Computed values

ZnGaInO$_4$ in No. 10, vacancy-Sn pair ($\mathrm{V_{Zn}}$–$\mathrm{Sn_{Ga}}$), no cation disorder, net spin moment per supercell 1 μB in charge state 0 and 0 μB in charge state -1; HISS + one-dimensional multiphonon theory with HSE06 coupling (remark: one charge is never the lowest (negative U); such values missed their lab check badly, and real capture can be far faster); electron capture cross-section σ$_n$ at 300 K via direct multiphonon emission, defect charge q = 0 before capture 8.2e-19 cm²
GaAs, interstitial Rh ($\mathrm{Rh_{i}}$), overall spin moment 1 μB when the defect charge is 0, 0 μB when it is -1; r2SCAN + one-dimensional multiphonon theory with HSE06 coupling (remark: one vibration describes it poorly; other routes probably dominate; such values missed their lab check badly, and real capture can be far faster); electron capture cross-section σ$_n$ at 300 K via direct multiphonon emission, defect charge q = 0 before capture 8e-23 cm²
4H-SiC in No. 186, F-Si pair ($\mathrm{F_{i}}$–$\mathrm{Si_{C}}$), cubic-like C lattice site (k), N↑ − N↓ = 1 at charge +2 and 0 at charge +1 (moments in μB), local-minimum but not lowest-energy structure at charge +1; r2SCAN + one-dimensional multiphonon theory with HSE06 coupling (remark: one charge is never the lowest (negative U); the carrier changes its orbital on the way; one charge would lose its carrier to a band; such values missed their lab check badly, and real capture can be far faster); hole capture cross section by direct multiphonon emission at 300 K for the defect in charge state +1 2.9e-20 cm²
quartz (SiO$_2$) in No. 154, H-Ge pair ($\mathrm{H_{i}}$–$\mathrm{Ge_{Si}}$), overall spin moment 1 μB when the defect charge is 0, 0 μB when it is -1; HSE06 + one-dimensional multiphonon theory (remark: it has rearranged away from the named sites; one charge is never the lowest (negative U); such values missed their lab check badly, and real capture can be far faster); electron capture cross-section σ$_n$ at 300 K via direct multiphonon emission, defect charge q = 0 before capture 1.9e-18 cm²; electron capture cross-section σ$_n$ at 150 K via direct multiphonon emission, defect charge q = 0 before capture 1.2e-18 cm²; electron capture cross-section σ$_n$ at 450 K via direct multiphonon emission, defect charge q = 0 before capture 4e-18 cm²; nonradiative electron capture coefficient at 300 K, direct multiphonon emission, for a center initially in charge state 0 3.2e-11 cm³/s; apparent activation energy for thermally activated electron capture, from σ$_n$(T) near 300 K, capture at charge 0 0.03 eV
anatase TiO$_2$ in No. 141, Mg atom occupying a Ti lattice site ($\mathrm{Mg_{Ti}}$), overall spin moment 2 μB when the defect charge is +2, 1 μB when it is +1; r2SCAN + one-dimensional multiphonon theory with HSE06 coupling (remark: the same atoms are lower as another defect; one charge would lose its carrier to a band; the host also self-traps holes; from an extrapolated curve; such values missed their lab check badly, and real capture can be far faster); hole capture cross section by direct multiphonon emission at 300 K for the defect in charge state +1 2.4e-19 cm²
GaN, H-P pair ($\mathrm{H_{i}}$–$\mathrm{P_{N}}$), total magnetic moment 1 μB for q = 0 and 0 μB for q = -1, metastable configuration at q = -1; HSE06 + one-dimensional multiphonon theory (remark: one charge is never the lowest (negative U); such values missed their lab check badly, and real capture can be far faster); electron capture cross-section σ$_n$ at 300 K via direct multiphonon emission, defect charge q = 0 before capture 3.2e-15 cm²; electron capture cross-section σ$_n$ at 150 K via direct multiphonon emission, defect charge q = 0 before capture 2.7e-15 cm²; electron capture cross-section σ$_n$ at 450 K via direct multiphonon emission, defect charge q = 0 before capture 3.5e-15 cm²; nonradiative electron capture coefficient at 300 K, direct multiphonon emission, for a center initially in charge state 0 8.3e-08 cm³/s; apparent activation energy for thermally activated electron capture, from σ$_n$(T) near 300 K, capture at charge 0 0.01 eV
hexagonal La$_2$O$_3$ in No. 164, Hf atom occupying a La lattice site ($\mathrm{Hf_{La}}$), total magnetic moment 1 μB for q = 0 and 0 μB for q = -1, metastable configuration at q = 0; r2SCAN + one-dimensional multiphonon theory with HSE06 coupling (remark: one charge is never the lowest (negative U); such values missed their lab check badly, and real capture can be far faster); electron capture cross-section σ$_n$ at 300 K via direct multiphonon emission, defect charge q = 0 before capture 1.8e-15 cm²
diamond cubic Si in Fd-3m, interstitial N next to interstitial O, net spin 1 μB at charge 0 and 0 μB at charge -1; HSE06 + one-dimensional multiphonon theory (remark: one charge is never the lowest (negative U); such values missed their lab check badly, and real capture can be far faster); electron capture cross-section σ$_n$ at 300 K via direct multiphonon emission, defect charge q = 0 before capture 2.4e-14 cm²; electron capture cross-section σ$_n$ at 150 K via direct multiphonon emission, defect charge q = 0 before capture 3.6e-14 cm²; electron capture cross-section σ$_n$ at 450 K via direct multiphonon emission, defect charge q = 0 before capture 1.8e-14 cm²; nonradiative electron capture coefficient at 300 K, direct multiphonon emission, for a center initially in charge state 0 5e-07 cm³/s; apparent activation energy for thermally activated electron capture, from σ$_n$(T) near 300 K, capture at charge 0 -0.02 eV
beta-Si$_3$N$_4$, vacancy-C pair ($\mathrm{V_{N}}$–$\mathrm{C_{Si}}$), N site type: 3 × Si at mean 1.74 Å, spin polarization 1 μB at q = 0 and 0 μB at q = -1, metastable minimum used for q = 0; HISS + one-dimensional multiphonon theory with HSE06 coupling (remark: such values missed their lab check badly, and real capture can be far faster); electron capture cross-section σ$_n$ at 300 K via direct multiphonon emission, defect charge q = 0 before capture 1.6e-18 cm²
wurtzite AlN in P63mc, Ca on Al's site next to interstitial H, net spin 1 μB at charge +1 and 0 μB at charge 0; HSE06 + one-dimensional multiphonon theory (remark: the carrier changes its orbital on the way; from an extrapolated curve; such values missed their lab check badly, and real capture can be far faster); hole capture cross section by direct multiphonon emission at 300 K for the defect in charge state 0 7.1e-15 cm²; hole capture cross section by direct multiphonon emission at 150 K for the defect in charge state 0 1e-14 cm²; hole capture cross section by direct multiphonon emission at 450 K for the defect in charge state 0 5.6e-15 cm²; nonradiative hole capture coefficient at 300 K, direct multiphonon emission, for a centre initially in charge state 0 6.6e-08 cm³/s; local Arrhenius activation energy of the cross-section for capturing a hole at charge 0, near 300 K -0.02 eV
corundum (Al$_2$O$_3$), vacancy-C pair ($\mathrm{V_{O}}$–$\mathrm{C_{Al}}$), total magnetic moment 0 μB for q = +1 and 1 μB for q = 0, metastable configuration at q = 0; r2SCAN + one-dimensional multiphonon theory with HSE06 coupling (remark: one charge is never the lowest (negative U); from an extrapolated curve; other routes probably dominate; depends on where the coupling is taken; such values missed their lab check badly, and real capture can be far faster); electron capture cross-section σ$_n$ at 300 K via direct multiphonon emission, defect charge q = +1 before capture 2.5e-18 cm²
tetragonal SrTiO3 in I4/mcm, Tc on Ti's site, net spin 2 μB at charge +1 and 3 μB at charge 0; HISS + one-dimensional multiphonon theory with HSE06 coupling (remark: depends on the cell's size; may include a distortion of the host itself; other routes probably dominate; such values missed their lab check badly, and real capture can be far faster); electron capture cross-section σ$_n$ at 300 K via direct multiphonon emission, defect charge q = +1 before capture 5.4e-18 cm²
monoclinic HfO2 in P21/c, N on O's site next to N on O's site, on the O site with 3 Hf neighbours at a mean 2.08 Å and the O site with 3 Hf neighbours at a mean 2.08 Å, net spin 1 μB at charge +1 and 0 μB at charge 0; DD-r2SCAN + one-dimensional multiphonon theory with HSE06 coupling (remark: it has rearranged away from the named sites; one charge is never the lowest (negative U); the host also self-traps holes; from an extrapolated curve; depends on where the coupling is taken; such values missed their lab check badly, and real capture can be far faster); hole capture cross section by direct multiphonon emission at 300 K for the defect in charge state 0 9.4e-22 cm²
beta-Ga2O3 in C2/m, C on O's site next to a vacancy of O, on the O site with 4 Ga neighbours at a mean 2.01 Å and the O site with 3 Ga neighbours at a mean 1.87 Å, net spin 1 μB at charge +3 and 0 μB at charge +2; DD-r2SCAN + one-dimensional multiphonon theory with HSE06 coupling (remark: one charge is never the lowest (negative U); the pair isn't bound at some charges; the host also self-traps holes; from an extrapolated curve; the repulsion is overstated; such values missed their lab check badly, and real capture can be far faster); hole capture cross section by direct multiphonon emission at 300 K for the defect in charge state +2 3.7e-24 cm²
baddeleyite (ZrO$_2$), Sc atom occupying a Zr lattice site ($\mathrm{Sc_{Zr}}$), total magnetic moment 2 μB for q = +1 and 1 μB for q = 0, metastable configuration at q = 0; HSE06 + one-dimensional multiphonon theory (remark: the same atoms are lower as another defect; the host also self-traps holes; from an extrapolated curve; such values missed their lab check badly, and real capture can be far faster); hole capture cross section by direct multiphonon emission at 300 K for the defect in charge state 0 2.7e-16 cm²; hole capture cross section by direct multiphonon emission at 150 K for the defect in charge state 0 9.7e-17 cm²; hole capture cross section by direct multiphonon emission at 450 K for the defect in charge state 0 4.6e-16 cm²; nonradiative hole capture coefficient at 300 K, direct multiphonon emission, for a centre initially in charge state 0 1.7e-09 cm³/s; local Arrhenius activation energy of the cross-section for capturing a hole at charge 0, near 300 K 0.04 eV